non-crystalline InGaZnO4 formed by cooling at 3 kelvin per picosecond, O atom (bonded to 1 In, 1 Ga and 1 Zn at 1.85 to 2.09 Å), defect-free, quenched sample 4 by HSE06 on r2SCAN geometries (remark: such values missed their lab check; a learned potential made the glass) => NQCC C_Q for ¹⁷O 5.61 MHz
amorphous In-Ga oxide (In:Ga = 1:1), O atom (bonded to 2 In and 1 Ga; 3.07 Å from the defect) at interstitial H (charge +1; as a hydroxyl; nearest metals Ga at 2.4 Å, In at 2.7 Å, Ga at 3.0 Å, Ga at 3.0 Å and In at 3.1 Å) by r²SCAN (remark: such values missed their lab check; a learned potential made the glass; the sign means little, as η is near 1) => NQCC C_Q for ¹⁷O 2.29 MHz, ηQ 0.93
amorphous multicomponent oxide with In, Ga and Zn cations in a mole ratio of 1:1:2, O atom (bonded to 3 In; 3.26 Å from the defect) at an O vacancy (charge 0; the missing O was bonded to 3 In and 1 Zn; nearest metals In at 1.8 Å, Zn at 1.8 Å, In at 2.2 Å, In at 2.9 Å and Zn at 3.7 Å) by LAK on r2SCAN geometries (remark: such values missed their lab check; a learned potential made the glass) => NQCC C_Q for ¹⁷O 1.95 MHz
amorphous In-Ga-Zn oxide (In:Ga:Zn = 3:1:2), O atom (bonded to 1 In, 1 Ga and 1 Zn; 3.55 Å from the defect) at interstitial H (charge -1; as a hydroxyl; nearest metals Zn at 2.2 Å, In at 2.5 Å, In at 2.7 Å, Ga at 3.3 Å and Ga at 3.3 Å) by LAK on r2SCAN geometries (remark: such values missed their lab check; a learned potential made the glass; the structure isn't a minimum in HSE06; it may ionize in a larger cell; metals trap two of the electrons, and in HSE06 such forms are almost never as stable as charge +1; includes a lasting rearrangement of the glass) => NQCC C_Q for ¹⁷O 4.28 MHz